Computed values

compound  symmetry  method  activation barrier for interstitial hydrogen migration in three dimensions [eV]
SrGa₂B₂O₇  Cmcm, orthorhombic  r2SCAN (on a learned potential's structures, which DFT didn't relax again where its forces were small, with any size correction from that potential's own relaxations)  0.44